DFT results

Compound  Space group  Case  Functional  Remark  Result
Ti2HfC3  I4/mmm  -  DFT (PBEsol)  without LO-TO splitting  highest zone-center phonon 678 cm-1
AgAl4  I4/m  at the lattice parameters of CuAl4  DFT (PBEsol)  -  resistivity times mean free path, ρλ (along c) 5.857 10⁻¹⁶ Ω m²